PBE run on ScTaO2Te2 [P3m1] finished: calculated band-gap energy = 0.00 eV
HSE06 run on ScBN2 [P3m1], in the unit cell of AlBN2 finished: calculated band-gap energy = 2.78 eV
AM05+U run on CdZnO2 [P3m1] finished: calculated band-gap energy = 0.00 eV
HSE06 run on Pb2ZnS3 [P3m1] finished: calculated band-gap energy = 1.49 eV